Computed values

Experimentally, Ta2O5 (phase not stated) at ambient pressure has an electronic permittivity of 4.84 (from refractive index squared) and a refractive index of 2.28 (at 400 nm).
Q: What does DFT (r2SCAN) give for Ta₂O₅ (No. 12) (under 12 GPa pressure)?
A: The lowest optical phonon at the zone centre (negative if imaginary) is -155.8 cm⁻¹, the mean electronic relative permittivity is 4.890 and the long-wavelength refractive index (mean over directions) is 2.211.

Task: estimate the DFT-PBEsol result for Fe₇Mn (No. 225) (remark: doubtful).
Answer: lowest optical phonon at the zone centre (negative if imaginary) 131.4 cm⁻¹

Q: What does MACE-MPA-0 (machine-learned potential) give for ordered Ga₀.₈Al₀.₂P₀.₈Sb₀.₂ (No. 44) (-3% biaxial strain in (001), no Poisson relaxation)?
A: The lowest optical phonon at the zone centre (negative if imaginary) is 62.37 cm⁻¹.

Q: What does DFT (r2SCAN) give for anti-ThCr2Si2-type BiGd₂O₂ (-1% isotropic strain within the (001) plane)?
A: The lowest optical phonon at the zone centre (negative if imaginary) is 57.41 cm⁻¹.